Simulation summary

Q: What does PBE+D3(BJ) give for ordered Al$_{0.5}$In$_{0.5}$ (P4/mmm) (remark: doubtful: the cell and its end members may not have kept one structure)?
A: The mixing energy relative to Al and In in the Fm$\bar{3}$m structure is 190.5 meV/atom.

Task: estimate the r²SCAN result for ordered Al$_{0.75}$In$_{0.25}$ (Pm$\bar{3}$m) (remark: doubtful: it includes the strain energy of another functional's geometry).
Answer: mixing energy relative to Al and In in the Fm$\bar{3}$m structure 170.9 meV/atom

Q: What does PET-MAD-S 1.6 (machine-learned potential) give for AlIn3 (Pm-3m) (remark: doubtful: the cell and its end members may not have kept one structure)?
A: The mixing energy relative to Al and In in the Fm$\bar{3}$m structure is 134.4 meV/atom.